Calculated properties

* hexagonal PrH$_3$O$_3$(0001) surface, t$_{film}$ = 3.7 Å: DFT (r2SCAN) (remark: doubtful: it includes the strain energy of another functional's geometry) specific surface energy 0.5 J m-2
* tetragonal AgSr$_2$O$_4$ (space group I4/mmm, No. 139): vdW-DF (remark: doubtful) average DOS within approximately ±0.2 eV of the Fermi level 0.287 states/eV per atom
* trigonal NbTaN$_2$ (space group P$\bar{3}$m1, No. 164), neutral vacant N site (VN) (next to 6 Nb), 32-atom supercell at +1.2% equibiaxial strain parallel to (0001), pure elements as reservoirs: PET-OMat-S (machine-learned potential) E$_f$ 1.9 eV
* 3R-MoS2 (space group R3m), sheet, 2 layers: CHGNet 0.3.0+D3(BJ) (machine-learned potential) energy of cleavage 0.5 J m-2
* monoclinic Ti$_2$SiGe$_3$ (space group C2, No. 5): PET-OMAD-S (machine-learned potential) volume per atom 15 Å3/atom
* cubic ZnLi(110) surface (space group Pm$\bar{3}$m, No. 221), t$_{film}$ = 4.3 Å: DFT (PBEsol) specific surface energy 0.6 J m-2
* orthorhombic Al$_2$Ga(001) surface (space group Immm, No. 71), t$_{film}$ = 13.0 Å: DFT (PBE) E$_{vac}$ − E$_F$ 4.2 eV
* epsilon-In$_2$S$_3$(0001) surface, t$_{film}$ = 8.7 Å: DFT (LDA) VBM depth below vacuum 7.0 eV
* Nb4C5 (space group I4/m): PET-OMat-S (machine-learned potential) heat of formation -0.1 eV/atom
* tetragonal Th$_2$AsP (space group P4/mmm, No. 123): DFT (LDA) average DOS within approximately ±0.4 eV of the Fermi level 0.681 states/eV per atom
* Ca2CdGe (space group Fmmm), Hf substituting for Ca (14-fold site), 6.25% Hf: DFT (PBE) unit-cell parameter a 8.104 Å, cell parameter along the b axis 9.908 Å, c-axis lattice parameter 10.06 Å, mean distance between the dopant and its 14 nearest neighbours 3.361 Å, ΔV$_{atom}$/V$_{atom}$ -2.092 %
* Ti3SiO8 (space group P-4m2), H substituting for O (next to 2 Ti), 1 in 16: DFT (PBEsol) unit-cell parameter a 5.726 Å, c-axis lattice parameter 8.141 Å, mean distance between the dopant and its 2 nearest neighbours 1.779 Å, ΔV$_{atom}$/V$_{atom}$ -0.394 %